We ran HSE06 (relaxed in HSE06) on missing oxygen atom in amorphous Ga-Zn oxide with an Ga-to-Zn atomic ratio of 1:1 (N = 162 atoms, sample 3) (remark: a learned potential made the glass; not checked against measurements) and found that its effective long-range hopping barrier with the deepest site as energy zero, charge +2 is 1.62 eV. We ran HSE06 (relaxed in HSE06) on interstitial H in amorphous In-Zn oxide (In:Zn = 1:2) (mean over samples) (remark: a learned potential made the glass; the activation energy is too high, to judge by measurements) and found that its effective long-range hopping barrier with the deepest site as energy zero, charge +1 is 1.34 eV. We ran r2SCAN on low-density a-InGaZnO4 containing one V_O, ρ = 5.24 g cm⁻³ (N = 168 atoms, sample 2) (remark: a learned potential made the glass; not checked against measurements) and found that its effective long-range hopping barrier with the deepest site as energy zero, charge +2 is 1.40 eV. We ran HISS on an O vacancy in amorphous In-Zn oxide (In:Zn = 2:1) (mean over samples) (remark: a learned potential made the glass; not checked against measurements) and found that its effective long-range hopping barrier with the deepest site as energy zero, charge +2 is 1.31 eV. When interstitial hydrogen in amorphous indium gallium zinc oxide (In:Ga:Zn = 1:3:2) (N = 168 atoms, sample 8) is calculated with r2SCAN (remark: a learned potential made the glass; the activation energy is too high, to judge by measurements), the effective long-range hopping barrier with the deepest site as energy zero, charge +1 is 1.22 eV. We ran HSE06 (relaxed in HSE06) on interstitial hydrogen in amorphous indium gallium zinc oxide (In:Ga:Zn = 4:2:3) (N = 168 atoms, sample 5) (remark: a learned potential made the glass; the activation energy is too high, to judge by measurements; the highest saddle's energy is only estimated) and found that its effective long-range hopping barrier with the deepest site as energy zero, charge +1 is 1.56 eV. When O-vacancy defect in a-In-Ga-Zn-O of metal composition In:Ga:Zn = 2:1:2 (atomic) (N = 161 atoms, sample 5) is calculated with HISS (remark: a learned potential made the glass; not checked against measurements; corrected for the glass's own relaxation), the effective long-range hopping barrier with the deepest site as energy zero, charge +2 is 1.76 eV. When an O vacancy in amorphous Ga2O3 (180-atom sample no. 4) is calculated with HISS (remark: a learned potential made the glass; not checked against measurements; corrected for the glass's own relaxation; a lower path may be missing), the effective long-range hopping barrier with the deepest site as energy zero, charge +2 is 1.85 eV. When interstitial hydrogen in amorphous indium gallium zinc oxide (In:Ga:Zn = 2:1:3) (N = 162 atoms, sample 1) is calculated with HSE06 (relaxed in HSE06) (remark: a learned potential made the glass; the activation energy is too high, to judge by measurements), the effective long-range hopping barrier with the deepest site as energy zero, charge +1 is 1.49 eV. We ran r2SCAN on interstitial H in amorphous In-Ga-Zn oxide (In:Ga:Zn = 4:1:1) (174-atom sample no. 6) (remark: a learned potential made the glass; the activation energy is too high, to judge by measurements) and found that its effective long-range hopping barrier with the deepest site as energy zero, charge +1 is 1.45 eV. When interstitial hydrogen in amorphous indium gallium zinc oxide (In:Ga:Zn = 1:1:2) (N = 162 atoms, sample 2) is calculated with HSE06 (remark: a learned potential made the glass; the activation energy is too high, to judge by measurements), the effective long-range hopping barrier with the deepest site as energy zero, charge +1 is 1.17 eV. When an O vacancy in amorphous In-Ga-Zn oxide (In:Ga:Zn = 3:1:2) (168-atom sample no. 4) is calculated with HSE06 (remark: a learned potential made the glass; not checked against measurements; corrected for the glass's own relaxation), the effective long-range hopping barrier with the deepest site as energy zero, charge +2 is 1.76 eV.